First-principles data

r2SCAN predicts that an O atom (bonded to 2 Ga and 1 Zn; 2.97 Å from the defect) at an O vacancy holding one H (charge +1; as H on metal; the missing O was bonded to 2 In, 1 Ga and 1 Zn; nearest metals In at 2.0 Å, Zn at 2.1 Å, Ga at 2.2 Å, In at 2.8 Å and Zn at 3.2 Å) in amorphous InGaZnO4 (remark: such values missed their lab check; a learned potential made the glass) has a ¹⁷O quadrupole coupling C_Q (eQV_zz/h) of 3.78 MHz and a ηQ of 0.39.
r2SCAN gives an O atom (bonded to 4 In; 2.66 Å from the defect) at an O vacancy (charge +2; the missing O was bonded to 4 In; nearest metals In at 2.5 Å, In at 2.6 Å, In at 2.6 Å, In at 2.8 Å and In at 3.3 Å) in amorphous In2O3 (remark: such values missed their lab check; a learned potential made the glass) a ¹⁷O quadrupole coupling C_Q (eQV_zz/h) of 3.43 MHz and a ηQ of 0.40.
HSE06 on r2SCAN geometries gives an O atom (bonded to 2 In and 1 Ga; to 2 In and 2 Ga without the defect; 2.58 Å from the defect) at an O vacancy holding one H (charge -1; as H on metal; the missing O was bonded to 1 In, 1 Ga and 2 Zn; nearest metals Ga at 1.5 Å, In at 1.9 Å, Zn at 2.2 Å, In at 3.0 Å and In at 3.6 Å) in amorphous 2:1:2 indium-gallium-zinc oxide (remark: such values missed their lab check; a learned potential made the glass; metals trap two of the electrons, and in HSE06 such forms are almost never as stable as charge +1) a ¹⁷O quadrupole coupling C_Q (eQV_zz/h) of 4.63 MHz.
r2SCAN predicts that an O atom (bonded to 3 Ga; to 2 Ga without the defect; 3.22 Å from the defect) at interstitial H (charge -1; as H on metal; nearest metals Ga at 1.7 Å, Ga at 1.8 Å, Ga at 3.2 Å, Ga at 3.3 Å and Ga at 3.6 Å) in non-crystalline Ga-Zn oxide of metal composition Ga:Zn = 2:1 (remark: such values missed their lab check; a learned potential made the glass; usually not the lowest form at this charge; includes a lasting rearrangement of the glass) has a ¹⁷O quadrupole coupling C_Q (eQV_zz/h) of 5.47 MHz and a ηQ of 0.50.